Q: What does r2SCAN+U give for Mn7(PO4)6 (space group P-1) (remark: the magnetic order is undecided)?
A: The magnetic moment is 0.6 μB/atom.

Q: What does PBEsol give for wurtzite CdS (space group P6_3mc, #186) (temperature: 300)?
A: The lattice thermal conductivity along c at 300 K by the Boltzmann equation in PBEsol is 13.52 W/(m K).
Experimentally, it has a thermal conductivity of 0.2 W/(cm K), or 20 W/(m K) (wurtzite, along c).